compound & space group & case & method & result & measured \\
\hline
Ge1 S1 & - & freestanding sheet & PBE & lattice constant a 3.657 Å; lattice constant b 4.453 Å; mean distance to the nearest neighbour 2.423 Å; height between the outermost atoms 2.562 Å; shortest distance from Ge to its first shell of neighbours 2.423 Å; longest distance from Ge to its first shell of neighbours 2.470 Å & - \\
ZrWC2 & P-6m2 & +1% biaxial strain in the (0001) plane & PBEsol & lattice constant a 3.065 Å; lattice constant c 5.761 Å; density 10.60 g/cm³; mean distance to the nearest neighbour 2.241 Å; shortest distance from Zr to its first shell of neighbours 2.369 Å; longest distance from Zr to its first shell of neighbours 2.369 Å & - \\
Mg3ZnS4 & R-3m & at 6 GPa & PBEsol & lattice constant a 3.560 Å; lattice constant c 34.83 Å; density 3.474 g/cm³; mean distance to the nearest neighbour 2.508 Å; shortest distance from Zn to another atom 2.479 Å & - \\
N1 W1 & I4/mmm, No. 139 & - & PBE & lattice constant a 2.834 Å; lattice constant c 12.25 Å; density 13.36 g/cm³; mean distance to the nearest neighbour 2.090 Å; shortest distance from W to its first shell of neighbours 2.090 Å; longest distance from W to its first shell of neighbours 2.090 Å & N1 W1 (hexagonal, P-6m2): density = 15940 kg/m³ \\
Fe2 Ni3 Pt3 & P4mm, No. 99 & - & PBEsol & lattice constant a 3.742 Å; lattice constant c 7.187 Å; density 14.41 g/cm³; mean distance to the nearest neighbour 2.520 Å & - \\
Al2 Ge2 Ni7 & P$\bar{6}$m2, No. 187 & biaxial ε$_∥$ = -0.75%, (0001) plane & PBEsol & lattice constant a 3.906 Å; lattice constant c 9.834 Å; density 7.796 g/cm³; mean distance to the nearest neighbour 2.343 Å; shortest distance from Ni to its first shell of neighbours 2.255 Å; longest distance from Ni to its first shell of neighbours 2.639 Å & - \\
Co2 Ni1 Si6 & P$\bar{3}$m1, No. 164 & - & PBE & lattice constant a 3.793 Å; lattice constant c 9.339 Å; density 4.924 g/cm³; mean distance to the nearest neighbour 2.305 Å; shortest distance from Si to its first shell of neighbours 2.285 Å; longest distance from Si to its first shell of neighbours 2.691 Å & - \\
Hf1 S1 Se1 & Pm, No. 6 & biaxial ε$_∥$ = -1.5%, (001) plane & PBE+D3(BJ) & lattice constant a 6.230 Å; lattice constant b 3.604 Å; lattice constant c 11.95 Å; density 7.167 g/cm³; mean distance to the nearest neighbour 2.565 Å; shortest distance from Se to its first shell of neighbours 2.637 Å & - \\